First-principles data

Within DFT (r2SCAN), a neutral vacant ruthenium site in MgRuSn4 in I4/mcm (Ru-rich conditions) is found to have a defect formation energy of 2.63 eV.
Within r2SCAN+rVV10, a neutral vacant silver site in BaAg2Te2 in Pnma (Ag-rich growth conditions, 4c site at fractional coordinates (0.06, 0.25, 0.55)) is found to have a defect formation energy of 0.27 eV.
A neutral In vacancy in In3AlN4 in Cm (site 2a at 0 0 0, In-rich) was studied in DFT (r2SCAN), where its defect formation energy equals 4.78 eV.
A neutral Bi vacancy in YBiO4 in P2/c (Bi-rich) was studied in DFT (r2SCAN), where its defect formation energy equals 6.56 eV.
A neutral vacant calcium site in CaAl2C2 in P-3m1 (Ca-rich conditions) was studied in DFT (r2SCAN), where its defect formation energy equals 4.19 eV.
Within DFT (r2SCAN), a neutral In vacancy in ScNi2In in Fm-3m (In-rich) (remark: ends as Ni on In's site beside a vacancy of Ni) is found to have a defect formation energy of 1.72 eV.
Within r2SCAN+U, a neutral vacant indium site in InMoO4 in Cmmm (In-rich conditions) is found to have a defect formation energy of 4.72 eV.
Within DFT (r2SCAN), a neutral vacant magnesium site in SrMg2Pt in Cmcm (Mg-rich conditions) is found to have a defect formation energy of 1.29 eV.